Simulation summary

- Sr5Pd (space group P4/mmm): hybrid DFT (HSE06) near-Fermi-level density of states (DOS, window half-width ≈ 0.2 eV) 0.720 states/eV per atom
- UIrGa5 (space group P4/mmm): DFT (r2SCAN) near-Fermi-level density of states (DOS, window half-width ≈ 0.2 eV) 0.419 states/eV per atom
- VSnS3Se (space group Pm): DFT (LDA) near-Fermi-level density of states (DOS, window half-width ≈ 0.2 eV) 0.469 states/eV per atom, spin polarization near the Fermi level 53.39 %, largest local magnetic moment (spin contribution) 0.729 μB
- NaLiRu2O6 (space group C2): vdW-DF2 near-Fermi-level density of states (DOS, window half-width ≈ 0.2 eV) 0.419 states/eV per atom
- Mo2RhNi (space group Pmmn), (001) biaxial strain, ε = +0.75%: DFT (r2SCAN) near-Fermi-level density of states (DOS, window half-width ≈ 0.2 eV) 0.649 states/eV per atom, E_strain 2.169 meV atom⁻¹, mean in-plane stress σ∥ (positive = tensile) 3.545 GPa
- Gd2BiO2 (space group I4/mmm): DFT (r2SCAN) near-Fermi-level density of states (DOS, window half-width ≈ 0.2 eV) 0.127 states/eV per atom, spin polarization near the Fermi level -3.21 %, largest local magnetic moment (spin contribution) 6.914 μB
- LaZr (space group Pm-3m), on the lattice of LaIn: vdW-DF3-opt2 near-Fermi-level density of states (DOS, window half-width ≈ 0.2 eV) 1.670 states/eV per atom, average electron speed at the Fermi level 2.766 10⁵ m/s
- Hf3NbC2Si2 (space group P3m1), +4.5% [1-100] uniaxial strain: MS2 near-Fermi-level density of states (DOS, window half-width ≈ 0.2 eV) 0.403 states/eV per atom